Calculated properties

According to r2SCAN meta-GGA, Pt2IrV3 [Imma] (remark: metallic, and in good metals electrons carry most of the heat) has a bulk-to-shear modulus ratio of 1.64, a longitudinal sound velocity of 5.44 km s⁻¹, a v_t of 3.16 km s⁻¹, an average sound velocity of 3.50 km s⁻¹, a T_Debye of 433 K and a κ_L,min of 1.1 W/mK. According to r2SCAN meta-GGA, ZnBaGe [P-6m2] (remark: metallic, and in good metals electrons carry most of the heat) has a bulk-to-shear modulus ratio of 1.41, a longitudinal sound velocity of 3.98 km s⁻¹, a v_t of 2.40 km s⁻¹, an average sound velocity of 2.65 km s⁻¹, a T_Debye of 262 K and a κ_L,min of 0.54 W/mK. At the r2SCAN meta-GGA level, Pr3GeO5(PO4) [P21/c] shows a bulk-to-shear modulus ratio of 2.01, a longitudinal sound velocity of 5.66 km s⁻¹, a v_t of 3.09 km s⁻¹, an average sound velocity of 3.45 km s⁻¹, a T_Debye of 427 K and a κ_L,min of 1.1 W/mK. According to r2SCAN meta-GGA, ZnSe [R3m] has a bulk-to-shear modulus ratio of 2.17, a longitudinal sound velocity of 4.46 km s⁻¹, a v_t of 2.38 km s⁻¹, an average sound velocity of 2.66 km s⁻¹, a T_Debye of 280 K and a κ_L,min of 0.64 W/mK. Measurements on ZnSe (F-43m) find a longitudinal speed of sound of 4.37 km/s, a transverse speed of sound of 2.46 km/s and a Debye temperature of 276 K. According to r2SCAN+U, CoBaP2O7 [P-1] has a bulk-to-shear modulus ratio of 1.88, a longitudinal sound velocity of 4.95 km s⁻¹, a v_t of 2.76 km s⁻¹, an average sound velocity of 3.08 km s⁻¹, a T_Debye of 388 K and a κ_L,min of 1.0 W/mK. At the r2SCAN meta-GGA level, Sr2Pd4GaAs3 [P-4m2] (remark: metallic, and in good metals electrons carry most of the heat) shows a bulk-to-shear modulus ratio of 3.08, a longitudinal sound velocity of 4.22 km s⁻¹, a v_t of 2.01 km s⁻¹, an average sound velocity of 2.26 km s⁻¹, a T_Debye of 249 K and a κ_L,min of 0.63 W/mK. At the r2SCAN+rVV10 level, C2H5CdN3O5S [P-1] shows a bulk-to-shear modulus ratio of 2.47, a longitudinal sound velocity of 3.78 km s⁻¹, a v_t of 1.94 km s⁻¹, an average sound velocity of 2.17 km s⁻¹, a T_Debye of 291 K and a κ_L,min of 0.86 W/mK. At the r2SCAN+rVV10 level, Bi2Hf [Pnnm] (remark: metallic, and in good metals electrons carry most of the heat) shows a bulk-to-shear modulus ratio of 1.85, a longitudinal sound velocity of 3.31 km s⁻¹, a v_t of 1.86 km s⁻¹, an average sound velocity of 2.07 km s⁻¹, a T_Debye of 207 K and a κ_L,min of 0.44 W/mK. At the r2SCAN+U+rVV10 level, Cs3TiCl6 [C2/c] shows a bulk-to-shear modulus ratio of 2.32, a longitudinal sound velocity of 3.01 km s⁻¹, a v_t of 1.57 km s⁻¹, an average sound velocity of 1.76 km s⁻¹, a T_Debye of 165 K and a κ_L,min of 0.34 W/mK. At the r2SCAN+rVV10 level, Sn4PSe3 [I4/mmm] (remark: metallic, and in good metals electrons carry most of the heat) shows a bulk-to-shear modulus ratio of 2.22, a longitudinal sound velocity of 3.99 km s⁻¹, a v_t of 2.12 km s⁻¹, an average sound velocity of 2.37 km s⁻¹, a T_Debye of 240 K and a κ_L,min of 0.53 W/mK. According to r2SCAN meta-GGA, AlSrBa2 [P4/mmm] (remark: metallic, and in good metals electrons carry most of the heat) has a bulk-to-shear modulus ratio of 1.48, a longitudinal sound velocity of 2.84 km s⁻¹, a v_t of 1.70 km s⁻¹, an average sound velocity of 1.88 km s⁻¹, a T_Debye of 154 K and a κ_L,min of 0.26 W/mK. At the r2SCAN meta-GGA level, Ba2PdIn2 [C2/m] (remark: metallic, and in good metals electrons carry most of the heat) shows a bulk-to-shear modulus ratio of 2.77, a longitudinal sound velocity of 2.74 km s⁻¹, a v_t of 1.36 km s⁻¹, an average sound velocity of 1.52 km s⁻¹, a T_Debye of 141 K and a κ_L,min of 0.29 W/mK.